First-principles data

Calculations on C$_{26}$H$_8$Br$_2$F$_{14}$N$_2$O$_4$ (#2) (at 2 gigapascals) with r2SCAN+D3(BJ) (remark: doubtful) yield an orientationally averaged effective hole mass (harmonic average) of 4.838 m_0.

Calculations on C$_2$H$_6$Hg$_2$O$_6$Te$_2$ (#15) (at 6 gigapascals) with rVV10 yield an orientationally averaged effective hole mass (harmonic average) of 1.050 m_0.

With r2SCAN, we obtain for ordered Zr$_{0.5}$Ti$_{0.5}$FeIrAl (#115) an orientationally averaged effective hole mass (harmonic average) of 0.329 m_0.

With PBEsol, we obtain for Ag$_3$TaSSe$_3$ (#160) an orientationally averaged effective hole mass (harmonic average) of 0.622 m_0, a Hill-averaged shear modulus G$_H$ of 12.59 GPa, an E$_{VRH}$ of 32.59 GPa, a c$_{11}$ of 40.81 GPa and a c$_{12}$ of 15.42 GPa.

Calculations on Se$_2$S (#5) with LDA (remark: doubtful) yield an orientationally averaged effective hole mass (harmonic average) of 0.452 m_0.

Calculations on C$_7$H$_5$NS$_5$ (#2) (under uniaxial strain of -0.5% in the [100] direction) with r2SCAN+D3(BJ) (remark: doubtful) yield an orientationally averaged effective hole mass (harmonic average) of 1.715 m_0.

With rev-vdW-DF2, we obtain for InGa7Se5S3 (P3m1) (-1.5% biaxial strain in the (0001) plane) an orientationally averaged effective hole mass (harmonic average) of 0.309 m_0, an energy difference ΔE with respect to the unstrained lattice of 4.125 meV atom⁻¹ and an average in-plane normal stress (+ tensile, − compressive) of -1.754 GPa.

With rVV10, we obtain for C4H8N2O3 (P21) (at 1 GPa) an orientationally averaged effective hole mass (harmonic average) of 2.485 m_0.

With PBEsol, we obtain for brownmillerite Sr$_2$In$_2$O$_5$ (+1.6% biaxial strain in (100), no Poisson relaxation) (remark: doubtful) an orientationally averaged effective hole mass (harmonic average) of 0.773 m_0.

With r2SCAN, we obtain for BeHgGe$_2$P$_4$ (#82) an orientationally averaged effective hole mass (harmonic average) of 0.214 m_0.

Experimentally, unstrained SiC (6H, P63mc) has a hole mass of 1 m_e. Calculations on 6H-SiC (strained +1.5% in shear between [1-100] and [11-20]) with HLE17 yield an orientationally averaged effective hole mass (harmonic average) of 0.704 m_0 and a 50th-percentile optical transition energy of 8.155 eV.

Calculations on CaS$_2$C$_2$O$_6$F$_6$ (#148) (-2.4% (0001) biaxial strain) with rev-vdW-DF2 (remark: doubtful) yield an orientationally averaged effective hole mass (harmonic average) of 4.624 m_0.

Calculations on GaSiGe2C3N (Pm) with LDA yield an orientationally averaged effective hole mass (harmonic average) of 0.587 m_0.

Calculations on K$_4$InBrCl$_4$ (#8) (-2.4% (001) biaxial strain) with AM05 yield an orientationally averaged effective hole mass (harmonic average) of 0.829 m_0.

Calculations on C$_2$N$_4$O$_4$S$_3$ (#15) (at 1.5 gigapascals) with r2SCAN+D3(BJ) yield an orientationally averaged effective hole mass (harmonic average) of 2.384 m_0.

With PBEsol, we obtain for ordered Mg$_{0.4}$Zn$_{0.6}$O (#44) (-1.5% (001) biaxial strain) (remark: doubtful) an orientationally averaged effective hole mass (harmonic average) of 0.775 m_0.